Simulation summary

With HSE06 on r2SCAN geometries, we obtain for an In atom (neighbours O at 2.07, 2.15, 2.18, 2.20, 2.27 and 2.28 Å; nearest metal Ga at 3.20 Å; 6.24 Å from the defect) at an O vacancy holding one H (charge 0; as H on metal; the missing O was bonded to 3 In and 1 Ga; nearest metals Ga at 2.1 Å, In at 2.5 Å, In at 2.7 Å, In at 3.2 Å and In at 3.2 Å) in a-In-Ga-O (cation ratio In:Ga = 1:1) (remark: not checked against measurements; a learned potential made the glass; this method's Ga and In couplings were 30 to 70% too small in two measured radicals; the isotropic part lacks core polarization; this form is never the stable one in HSE06) an isotropic hyperfine parameter a for In-115 of 96.0 MHz, a smallest-magnitude principal value of the ¹¹⁵In hyperfine tensor of 94.0 MHz, a ¹¹⁵In A-tensor principal value (middle by absolute value) of 94.0 MHz and a ¹¹⁵In hyperfine coupling tensor principal component (largest in magnitude) of 98.0 MHz. Calculations on the antipolar Pbca phase of ZrO$_{2}$ with Zn and Mo substituted on 6.25% and 6.25% of the cation sites, respectively (fully relaxed, single Zr$_{28}$Zn$_{2}$Mo$_{2}$O$_{64}$ SQS) with DFT (LDA) (remark: not checked against measurements) yield a relative energy (polar Pca2_1 phase = 0) of -4.8 meV per formula unit.